First-principles data

* MoRu(11-20) slab [R-3m, rhombohedral], 8.3 Å film: PET-OMat-S (machine-learned potential) surface energy σ 2.47 J m⁻²
* CoCu2 [I4/mmm], (001) surface, 11.2 Å film: DFT-PBE surface energy σ 1.50 J m⁻²
* Au2O3(010) slab [Fdd2, orthorhombic], 9.6 Å film: SevenNet-l3i5 (machine-learned potential) surface energy σ 0.86 J m⁻²
* GaFe2PrSb(100) slab [I4mm, tetragonal], 4.1 Å film: SevenNet-l3i5 (machine-learned potential) surface energy σ 0.97 J m⁻²
* wurtzite AlN [P63mc], (10-10) surface, 10.7 Å film: MEAM (force field) surface energy σ 1.61 J m⁻²
* α-CTa2(11-20) slab, 4.6 Å film: DFT-r2SCAN (remark: doubtful: it includes the strain energy of another functional's geometry) surface energy σ 3.61 J m⁻²
* AlGaInP3(010) slab [Cm, monoclinic], 5.9 Å film: r2SCAN+D3(BJ) (remark: doubtful: it includes the strain energy of another functional's geometry) surface energy σ 1.06 J m⁻²
* InCo [Pm-3m], (110) surface, 17.4 Å film: PET-OMat-S (machine-learned potential) surface energy σ 1.02 J m⁻²